| Crystal | Space group | System | Theory | Remark | Result |
|---|---|---|---|---|---|
| amorphous Ga-Zn-O with Ga:Zn = 1:5 | - | O atom (bonded to 4 Zn; 2.50 Å from the defect) at an O vacancy (charge +2; the missing O was bonded to 4 Zn; nearest metals Zn at 1.6 Å, Zn at 1.9 Å, Zn at 2.2 Å, Zn at 2.5 Å and Zn at 3.1 Å) | r²SCAN | such values missed their lab check; a learned potential made the glass; includes a lasting rearrangement of the glass | ¹⁷O quadrupolar coupling constant C_Q 2.07 MHz; electric-field-gradient (EFG) asymmetry η 0.16 |
| bare monoclinic HfO2(-111) | - | one impact of a neutral 50 eV Ar atom, incident at 75° from the normal, on a line that passes 1.67 Å from Hf 0.9 Å below the top and 1.94 Å from O 0.4 Å below the top, slab at 0 K, depths below the host's highest atom, negative above it | r²SCAN molecular dynamics | one trajectory, not a mean | potential energy gain after 25.9 fs 0.06 eV; potential energy gain after 30.1 fs 0.02 eV; potential energy gain after 55.3 fs 1.90 eV; potential energy gain after 61.4 fs 5.82 eV; potential energy gain after 77.2 fs 2.17 eV; potential energy gain after 107.4 fs 1.77 eV |
| gaseous CrO2(OiPr)2 | - | name: diisopropoxodioxochromium | binary-encounter-Bethe (BEB) theory on G0W0 levels//ωB97X-D3(BJ) | not checked against measurements | total cross section for ionization by electron impact at 100 eV 26.4 Å²; total cross section for ionization by electron impact at 200 eV 21.9 Å²; total cross section for ionization by electron impact at 500 eV 13.4 Å²; total cross section for ionization by electron impact at 1000 eV 8.24 Å² |
| hexagonal Ru | P6<sub>3</sub>/mmc, #194 | Si-N pair (Si on Ru's site and interstitial N), 96-site supercell, 3.39 Å apart, sharing 3 host neighbours, N beside 6 Ru | r²SCAN | not checked against measurements; the interaction reaches far, so further shells and periodic images may matter | E<sub>bind</sub> (> 0 attractive, < 0 repulsive) 0.145 eV |